* alpha-Ga2O3 (space group R-3c), Pb on Ga's site, with the pure elements as reservoirs: rev-vdW-DF2 with HSE06 band edges (remark: not checked against measurements) formation energy with Fermi level in mid gap 3.52 eV, most stable charge with Fermi level in mid gap 1 e
* wurtzite CdSe (space group #186), cadmium-site tantalum, chemical potentials referenced to the elemental phases: DFT-HSE06 (remark: a hybrid suits this metal reservoir poorly; not checked against measurements) formation energy with Fermi level in mid gap 1.16 eV, most stable charge with Fermi level in mid gap 2 e, formation energy with Fermi level at valence band top (charge +3) -1.08 eV, formation energy with Fermi level at valence band top (charge +2) -0.43 eV, formation energy with Fermi level at valence band top (charge +1) 0.63 eV